{"formula": "wurtzite GaN", "sg": "P63mc", "case": "Rh on Ga's site, charge +1, spin 1/2, about C1 symmetry", "xc": "hybrid DFT (HSE06)", "sum of Ga atomic spin populations [electrons]": 0.04, "sum of N atomic spin populations [electrons]": 0.39, "sum of Rh atomic spin populations [electrons]": 0.57}
{"formula": "β-Ga2O3", "sg": "C2/m", "case": "In on Ga's site next to Mg on Ga's site, charge +1, spin 1, on the Ga site with 6 O at a mean 2.00 Å and the Ga site with 6 O at a mean 2.00 Å, about C1 symmetry", "xc": "hybrid DFT (HSE06)", "sum of Ga atomic spin populations [electrons]": -0.03, "sum of In atomic spin populations [electrons]": 0.00, "sum of Mg atomic spin populations [electrons]": -0.01, "sum of O atomic spin populations [electrons]": 2.04}